DFT results

Formula; Space group; Method; E_f [eV per atom]
ordered Sr0.5Ca0.5O; R-3m; DFT (r2SCAN); -3.08